DFT results

[r2SCAN] LiOH (anhydrous lithium hydroxide), neutral Li-site vacancy in a sheet, 24 atoms per supercell, pure elements as reference: formation energy E_f = 5.51 eV
[PBE] HfPtBi [I4mm], neutral Hf on the Bi site, 27 atoms per supercell, pure elements as reference: formation energy E_f = -0.38 eV
[PBE] Li4Nb3Mn3Te2O16 [Cm], neutral O vacancy (site 2 of 12), 28-atom cell, from the pure elements (remark: not the ground state): formation energy E_f = 3.38 eV
[PBEsol] SrLaCuO4 [I4mm], neutral La-site vacancy, 35 atoms per supercell, pure elements as reference: formation energy E_f = 10.23 eV
[SevenNet-0 (machine-learned potential)] TaWSSe3 [P3m1], neutral Se on the W site, 24 atoms per supercell, pure elements as reference (remark: doubtful: it includes the strain energy of another functional's geometry): formation energy E_f = 4.04 eV
[MACE-MPA-0 (machine-learned potential)] GaTe (gallium(II) telluride), neutral Te on the Ga site in a sheet, 36-atom supercell, Te-rich conditions: formation energy E_f = 1.16 eV
[PBE] SnGeO2 [P4/nmm], neutral O interstitial, 32-atom cell, from the pure elements (remark: doubtful: it includes the strain energy of another functional's geometry): formation energy E_f = -1.94 eV
[LDA] jacutingaite Pt2HgSe3, neutral Pt-site vacancy (6-fold site), 36 atoms per supercell, pure elements as reference: formation energy E_f = 1.14 eV